Calculated properties

When a cadmium-on-aluminum substitution (site 1 of 2) in strontium dialuminate in C2/c, no. 15 (1 in 16) is calculated with DD-RSH-CAM (remark: doubtful), the calculated widest gap near the Fermi level is 5.694 eV. In experiments on SrAl4O7 (C2/c), the optical gap is 5.11 eV (powder, doped with 15% Dy3+, combustion synthesis, UV absorption).
When Ga₃Al₄P₆As in Cm, no. 8 is calculated with rSCAN, the calculated widest gap near the Fermi level is 1.842 eV and the calculated gap between filled and empty levels is 1.842 eV.
We ran DSH on ordered MgPbSe₁.₅Te₀.₅ in P1, no. 1 and found that its calculated widest gap near the Fermi level is 1.462 eV and its calculated gap between filled and empty levels is 1.462 eV.
We ran r2SCAN on the neutral iodine self-interstitial in CsCu₂Cl₂I in P2₁/m, no. 11 (24-atom cell) and found that its calculated widest gap near the Fermi level is 1.552 eV and its calculated gap between filled and empty levels is 0.140 eV.
We ran DD-PBE0 on CaH₂PbO₂Br₂ in Cm, no. 8 and found that its calculated widest gap near the Fermi level is 4.936 eV and its calculated gap between filled and empty levels is 4.936 eV.
We ran PBEsol on a tin-on-antimony substitution in ordered AlP₀.₅Sb₀.₅ in I-42d, no. 122 (1 in 16) (remark: doubtful: the moment doesn't fit the electron count, so bands are partly filled on this k-mesh) and found that its calculated widest gap near the Fermi level is 0.839 eV and its calculated gap between filled and empty levels is 0.000 eV.
When a bismuth-on-silver substitution in Ag₂HgSnSe₄ in Pmn2₁, no. 31 (1 in 8) is calculated with GW (G₀W₀@r2SCAN), the calculated widest gap near the Fermi level is 0.694 eV and the calculated gap between filled and empty levels is 0.694 eV.
We ran HSE06 on an aluminum-on-zinc substitution (next to 4 Te) in ordered Hg₀.₅Zn₀.₅S₀.₂₅Te₀.₇₅ in Cm, no. 8 (1 in 8) and found that its calculated widest gap near the Fermi level is 0.513 eV and its calculated gap between filled and empty levels is 0.000 eV.